Computed values

Crystal  Space group  System  Theory  Workfunction [eV]
orthorhombic CaMg₅Cu₂ (010) surface  Immm, #71  12.3 Å thick film  LDA  3.5
tetragonal BaNiGa₃ (100) surface  I4mm, #107  8.8 Å thick film  HSE06  3.4
hexagonal Nb₂PdAl₃ (10-10) surface  P6₃/mmc, #194  4.5 Å thick film  PBEsol  4.2
orthorhombic Hf₄RhPd (100) surface  Cmmm, #65  9.2 Å thick film  r2SCAN+SOC  4.0